DFT results

crystal, functional, length of the Ru-F bond to the dissociating ligand before dissociation [Å], total Wiberg-Mayer bond order to the leaving ligand, relaxed force constant of the bond that breaks [N/m], net Bader charge on the leaving group in the reactant [e], electronic bond dissociation energy without fragment relaxation [kJ/mol]
gas-phase reaction RuF3 → RuF2 + F, PBE0-D3(BJ), 1.857, 0.76, 408, -0.56, 323